{"formula": "m-Hf0.5Zr0.5O2 (space group P21/c) with substitutional Gd at 3.12% of cation sites and F at 1.56% of anion sites", "case": "stress-free, Zr16Hf15GdO63F SQS supercell, one configuration", "xc": "r2SCAN+rVV10", "mean static relative permittivity at constant strain": 18.4, "minimum principal static dielectric constant (clamped, constant strain)": 15.1, "intermediate principal value of the clamped static dielectric tensor": 19.4, "highest principal static relative permittivity at constant strain": 20.8}